First-principles data

4H-SiC (P63mc), fluorine–scandium complex (F_i–Sc_Si), 4H polytype, charge +1, spin 1/2, on the quasi-cubic site of Si, about Cs symmetry, nucleus: Si with 4 C at 1.84 to 1.97 Å and 1 Sc at 2.60 Å, 1.88 Å from the atom with the most spin / HSE / ∫(ρ↑ − ρ↓) dV over the atom's Voronoi cell 0.008 electrons / l = 0 projected spin population in the atom's PAW sphere -0.002 electrons / l = 1 component of the spin population in the atom's PAW sphere -0.005 electrons / d-orbital spin population in the atom's PAW sphere 0.009 electrons